DFT results

1. lautite (CuAsS), Si-for-As substitution, 1 in 8: rev-vdW-DF2 DOS near E_F (about ±0.4 eV) 0.193 states/eV per atom
2. NaCu2 (Fd-3m), neutral Na-site vacancy, 48-atom cell: DFT (LDA) DOS near E_F (about ±0.4 eV) 0.261 states/eV per atom
3. Ta2W2GeSi7 (Cm), As substituting for Ge, 1 in 4: DFT-PBE DOS near E_F (about ±0.4 eV) 0.233 states/eV per atom
4. BaSrMoO4 (I4mm): DFT-r2SCAN DOS near E_F (about ±0.4 eV) 0.365 states/eV per atom